InTi4SiC2 (P-6m2), (11-20) facet, 4.6 Å thick by r2SCAN+SOC (remark: doubtful: it includes the strain energy of another functional's geometry) => surface energy σ 2.35 J m⁻²
Rb2K2Zn2SiGe (Amm2) by r²SCAN => transverse sound velocity v_t of the polycrystalline aggregate 1.629 km s⁻¹, θ_D from the mean sound velocity 169.9 K
Sn7Si5 (Pm), neutral v_Si (site 4 of 5), 24-atom host supercell, Si-rich regime by TM (remark: doubtful: it includes the strain energy of another functional's geometry) => energy of formation 1.43 eV
FeCuSb (P4/nmm), (100) facet, 5.8 Å thick by HSE06 => DOS within ~0.2 eV of E_F 0.266 states/eV per atom, degree of spin polarisation around E_F 14.89 %, maximum spin magnetic moment on a single atom 3.251 μ_B